ordered CuIn0.5Ga0.5O2 [P-3m1, no. 164] | MACE-MPA-0+D3(BJ) (machine-learned potential) | elastic stiffness c44 24.28 GPa | Poisson's ratio νH in the Hill approximation 0.355 | longitudinal sound velocity vl (polycrystalline) 5.535 km/s | isotropic aggregate VS 2.624 km/s | Debye temperature from elastic wave velocities 377.3 K